Calculated properties

We ran DFT (PBEsol) on CeCO (space group C2/m) and found that its avg. NN distance at the Ce site (4 neighbors) is 2.335 Å.